Simulation summary

C10H8N4I4 in P-1
functional: r2SCAN+rVV10
occupation n_5p per I atom: 5.0
occupied I 5p band center relative to the valence band maximum: -1.34 eV

SmRh3B in Pm-3m
functional: r²SCAN
elastic shear modulus: 87.7 GPa
modulus of elasticity in tension: 228 GPa
ν: 0.30
density: 10.5 g/cm3
B: 190 GPa
universal anisotropy index A^U: 0.26

Mg3Ga11 in Immm
functional: r²SCAN
Ga 4s partial density of states at the Fermi level per eV per Ga atom: 0.10
Ga 4p partial density of states at the Fermi level per eV per Ga atom: 0.26

Cs3RbAu2Bi2 in Pm
functional: r2SCAN+rVV10
average QTAIM charge of Cs: 0.70 e
average QTAIM charge of Rb: 0.73 e
average QTAIM charge of Au: -0.71 e
average QTAIM charge of Bi: -0.71 e

YWO4Br in P-1
functional: r²SCAN
⟨V_Bader⟩(Y): 13.0 Å³
⟨V_Bader⟩(W): 11.1 Å³
⟨V_Bader⟩(O): 16.2 Å³
⟨V_Bader⟩(Br): 36.0 Å³

Sr2Zr7O16 in R-3
functional: r²SCAN
bulk modulus divided by modulus of rigidity: 2.03
longitudinal sound velocity vL: 7.46 km s⁻¹
transverse elastic wave velocity vt: 4.07 km s⁻¹
vm: 4.54 km s⁻¹
Debye temperature TD: 578 K
amorphous limit of the lattice thermal conductivity: 1.6 W m-1 K-1

CaBiS2Cl in C2/m
functional: r2SCAN+rVV10 shifted to the HSE06 gap
long-wavelength limit of the optical refractive index n∞: 2.43
optical permittivity ε_opt: 5.92
optical constant n at 589 nm: 2.60
zero-frequency electronic birefringence Δn(0): 0.297
birefringence at 589 nm: 0.398
Abbe's number: 11

CsLiTcI6 in P312
functional: r2SCAN+rVV10
effective mass of holes in the a–b plane: 3.1 m_e